Within GGA-PBEsol, ordered Sc$_{0.5}$In$_{0.5}$N in I4$_1$/amd is found to have an elastic Debye temperature of 604.9 K.
ordered Mg$_{0.5}$Cd$_{0.5}$SiP$_2$ in I-4 was studied in PET-OMat-S (machine-learned potential), where its elastic Debye temperature equals 408.6 K.